Simulation summary

An In atom (bonded to 5 O; 3.18 Å from the defect) at an O vacancy holding two H (charge +2; as one H on metal and a hydroxyl; the missing O was bonded to 3 In and 1 Ga; nearest metals In at 2.1 Å, In at 2.2 Å, Ga at 2.3 Å, In at 2.4 Å and Ga at 3.4 Å) in amorphous InGaZnO4 was studied in HSE06 on r2SCAN geometries (remark: such values missed their lab check, which had only other elements; a learned potential made the glass), where its indium-115 quadrupolar coupling C_Q equals 196 MHz.